{"formula": "W-Al compound WAl5", "sg": "P6322", "case": "Sn-for-Al substitution (Sn_Al) (site 1 of 3), sublattice concentration 1/30", "xc": "MS-B86bl", "remark": "doubtful: it includes the strain energy of another functional's geometry", "energy of substitution [eV]": 1.32}
{"formula": "Ga3Al4P2As5", "sg": "R3m", "case": "Ge-for-As substitution (Ge_As) (site 1 of 5), sublattice concentration 1/15", "xc": "PET-OMat-S+D3(BJ) (machine-learned potential)", "energy of substitution [eV]": 1.07}
{"formula": "SrO6Br2", "sg": "Cc", "case": "N-for-O substitution (N_O) (site 6 of 6), sublattice concentration 1/24", "xc": "r2SCAN", "energy of substitution [eV]": 4.44}
{"formula": "Cs3LaI6 (cesium lanthanum iodide)", "sg": "P42/m", "case": "Y-for-La substitution (Y_La), sublattice concentration 1/4", "xc": "HSE06", "remark": "doubtful: it includes the strain energy of another functional's geometry", "energy of substitution [eV]": 0.35}
{"formula": "Ni-Ag-In compound Ni2AgIn", "sg": "P-3m1", "case": "Mg-for-In substitution (Mg_In) (6-fold site), sublattice concentration 1/9", "xc": "PET-MAD-S 1.6 (machine-learned potential)", "energy of substitution [eV]": 0.42}
{"formula": "Co-Ni-Cu-Al compound Co2NiCuAl4", "sg": "P4mm", "case": "Mn-for-Ni substitution (Mn_Ni), sublattice concentration 1/4", "xc": "r2SCAN", "remark": "doubtful", "energy of substitution [eV]": 1.15}
{"formula": "monoclinic indium germanate", "case": "Te-for-Ge substitution (Te_Ge), sublattice concentration 1/6", "xc": "r2SCAN+rVV10", "energy of substitution [eV]": 3.41}
{"formula": "Ba-Pd-Ga compound BaPd3Ga2", "sg": "P6/mmm", "case": "Au-for-Pd substitution (Au_Pd), sublattice concentration 1/18", "xc": "WC", "remark": "doubtful: it includes the strain energy of another functional's geometry", "energy of substitution [eV]": 0.73}
{"formula": "trichromium silicide (Cr3Si)", "sg": "Pm-3n", "case": "Ag-for-Cr substitution (Ag_Cr), sublattice concentration 1/24", "xc": "MACE-MPA-0 (machine-learned potential)", "energy of substitution [eV]": 3.04}
{"formula": "TaW2", "sg": "I4/mmm", "case": "V substituting for W, 1 in 18", "xc": "r2SCAN+SOC", "remark": "doubtful: it includes the strain energy of another functional's geometry", "energy of substitution [eV]": 0.23}
{"formula": "Zr2TiC3 (zirconium titanium carbide)", "sg": "I4/mmm", "case": "vanadium-for-Ti substitution, sublattice concentration 1/5", "xc": "MACE-MPA-0 (machine-learned potential)", "energy of substitution [eV]": 1.22}
{"formula": "Zr-Pt-Ga compound Zr4PtGa", "sg": "I422", "case": "Hf-for-Zr substitution (Hf_Zr), sublattice concentration 1/16", "xc": "r2SCAN", "energy of substitution [eV]": 0.09}
{"formula": "wolframite-type magnesium tungsten oxide", "case": "Bi-for-W substitution (Bi_W), sublattice concentration 1/8", "xc": "PBEsol", "remark": "doubtful: two programs disagree under PBEsol", "energy of substitution [eV]": 7.98}
{"formula": "Ir2Si (iridium silicide)", "sg": "Pnma", "case": "Sb-for-Ir substitution (Sb_Ir) (site 1 of 2), sublattice concentration 1/16", "xc": "PBEsol", "energy of substitution [eV]": 2.40}
{"formula": "KNCO", "sg": "R3m", "case": "Ge-for-N substitution (Ge_N), sublattice concentration 1/16", "xc": "LDA", "remark": "doubtful: it includes the strain energy of another functional's geometry", "energy of substitution [eV]": 4.69}
{"formula": "InAlBP3", "sg": "Pmn21", "case": "Si-for-In substitution (Si_In), sublattice concentration 1/4", "xc": "r2SCAN", "remark": "doubtful", "energy of substitution [eV]": 0.77}
{"formula": "Y5Sb3 (yttrium antimonide)", "sg": "P63/mcm", "case": "Pb-for-Sb substitution (Pb_Sb), sublattice concentration 1/12", "xc": "AM05", "remark": "doubtful: it includes the strain energy of another functional's geometry", "energy of substitution [eV]": 1.13}
{"formula": "Al", "sg": "I4/mmm", "case": "Be substituting for Al, 1 in 36", "xc": "MACE-MPA-0 (machine-learned potential)", "energy of substitution [eV]": 0.73}
{"formula": "Y-Sc-Pd-Zn compound YSc2Pd4Zn", "sg": "R-3m", "case": "Ga-for-Zn substitution (Ga_Zn), sublattice concentration 1/4", "xc": "PBEsol", "energy of substitution [eV]": -0.35}
{"formula": "thortveitite-type scandium pyrogermanate", "sg": "C2/m", "case": "Pd-for-Ge substitution (Pd_Ge), sublattice concentration 1/6", "xc": "r2SCAN+D3(BJ)-ATM", "energy of substitution [eV]": 6.21}
{"formula": "Sr-Ca-Cu compound SrCa2Cu2", "sg": "P4/mbm", "case": "Hf-for-Sr substitution (Hf_Sr), sublattice concentration 1/6", "xc": "N12", "remark": "doubtful: it includes the strain energy of another functional's geometry", "energy of substitution [eV]": 0.85}
{"formula": "BaAu6Si8 (barium gold silicide)", "sg": "R-3", "case": "Ga-for-Si substitution (Ga_Si) (6-fold site), sublattice concentration 1/16", "xc": "PET-MAD-S 1.6 (machine-learned potential)", "energy of substitution [eV]": -0.01}
{"formula": "Cd4AsSe2I", "sg": "I-42m", "case": "Cl-for-Se substitution (Cl_Se), sublattice concentration 1/8", "xc": "r2SCAN", "energy of substitution [eV]": 0.46}
{"formula": "Ir-Rh-Ni-Al compound IrRhNiAl3", "sg": "P3m1", "case": "Si-for-Al substitution (Si_Al) (next to 3 Ir, 2 Ni and 3 Rh), sublattice concentration 1/18", "xc": "r2SCAN", "energy of substitution [eV]": 0.90}